silver tantalum niobium oxide Ag₄Ta₃NbO₁₂ [Im3̄m] by r²SCAN+rVV10 (remark: doubtful: the cell and its end members may not have kept one structure) => excess enthalpy over a mechanical mixture of Pm3̄m AgTaO₃ and Pm3̄m AgNbO₃ 0.257 meV per atom